compound	symmetry	case	functional	result
Fe4CoGa2	R-3m, #166	Os_Fe defect (next to 3 Co, 7 Fe and 4 Ga), 1 in 16	N12	density of states within about 0.4 eV of the Fermi level 0.850 states/eV per atom; spin polarisation near the Fermi level -15.70 %; largest spin moment on one atom 2.309 μB
Zr5AgIn4 (110) surface	P4/mmm, #123	8.8 Å film	HSE06	theoretical band gap 0.0 eV